Computed values

r²SCAN run on Gd2Ta3CN4 [P63/mmc] finished: average volume per atom = 12 Å³/atom